Formula & Symmetry & System & Theory & CBM depth below vacuum [eV] \\
\hline
antifluorite Mg2Ge & Fm-3m & (111) surface, 14.7 Å film & PBEsol & 2.9 \\